Simulation summary

compound	space group	system	method	mean in-plane normal stress in the tension-positive convention [GPa]
HgPb3Se2Te2	Cmmm, no. 65	-1.2% biaxial strain in the (010) plane	DFT (r2SCAN)	-1.762
Cs2PdS2	Cmc21	-3.6% biaxial strain in the (100) plane, other dimensions held	DFT (r2SCAN)	-3.236